Simulation summary

[r2SCAN+U] monoclinic SrEu2NpO6 (strontium europium neptunium oxide) (space group C2/m) (remark: One compound that might be among its lowest competing phases, Eu4Np3O12 (structure by analogy, space group P1, with 19 atoms in its primitive cell), went uncalculated, so the energy above the hull may be too low): hull distance = 96 meV atom⁻¹
[r2SCAN+rVV10] monoclinic Cs3ScPu2Te6 (cesium scandium plutonium telluride) (space group C2/m): electron effective mass along a = 7.1 m_e
[DFT (r2SCAN)] tetragonal MoRh4Pt3 intermetallic (space group I4/mmm): elastic constant C11 = 420 GPa, elastic constant C12 = 218 GPa, elastic constant C13 = 203 GPa, elastic constant C33 = 411 GPa, elastic constant C44 = 146 GPa, elastic constant C66 = 174 GPa
[r2SCAN+rVV10 shifted to the HSE06 gap] triclinic C12H20Cl2PdS2 (space group P-1): n (λ = 589 nm, E at 30° to a) = 1.74, RI at 589 nm (vibration direction 49° from b) = 1.90, n (λ = 589 nm, E at 31° to c) = 1.91